A N_{i} center in cubic BAs [F-43m, #216] (in the q = +1 charge state) was studied in HSE06 (remark: from a small supercell, whose images affect the defect strongly), where its distance from N to B (the nearest B) equals 1.38 Å and its distance from N to As (the 2 nearest As) equals 1.85 Å.